First-principles data

crystal	symmetry	functional	result
tetragonal TbCo₉Si₄	I4/mcm	r2SCAN	μ_Tb (excl. 4f moments) -0.06 μB; μ_Si (excl. 4f moments) -0.05 μB
rhombohedral NdFe₁₂B₆	R-3m	r2SCAN	μ_Nd (excl. 4f moments) -0.18 μB; μ_B (excl. 4f moments) -0.19 μB
tetragonal PmCmV₂O₈	I-4m2	r2SCAN	site moments without 4f moments (Cm) 6.45 μB
cubic TbZn	Pm-3m	r2SCAN	μ_Tb (excl. 4f moments) 0.10 μB; μ_Zn (excl. 4f moments) 0.03 μB
monoclinic Tl₂Tm₂PaS₆	C2/m	r²SCAN+rVV10	μ_Pa (excl. 4f moments) 0.90 μB
monoclinic K₃SmU₂S₆	C2/m	r²SCAN+rVV10	μ_Sm (excl. 4f moments) 0.06 μB; μ_U (excl. 4f moments) 2.55 μB
Sm3Co11B4	P6/mmm	r2SCAN	μ_B (excl. 4f moments) -0.03 μB
monoclinic Sr₂DyMoO₆	P2₁/c	r²SCAN+U	μ_Mo (excl. 4f moments) 0.54 μB